First-principles data

When Br replacing Te in tetragonal Co2AuTe4 (No. 141) (1 in 16) is calculated with DFT (PBEsol), the electronic density of states near the Fermi level (within about 0.4 eV) is 0.441 states/eV per atom. When Pt replacing Au in orthorhombic Ca4AuGa3 (No. 25) (1 in 4) is calculated with DFT (r2SCAN), the electronic density of states near the Fermi level (within about 0.4 eV) is 0.613 states/eV per atom.